formula	symmetry	system	theory	calculated energy gap between occupied and unoccupied states [eV]
ordered Rb$_{0.5}$Na$_{0.5}$HO	Pm	N substituting for O (5-fold site), +1% biaxial strain in the (001) plane (indexed on the ordered cell), 1 in 12	r²SCAN	1.791
In$_2$AlAs$_2$Sb	P3m1	Te substituting for Sb, 1/4 substitution	GGA-PBE	0.000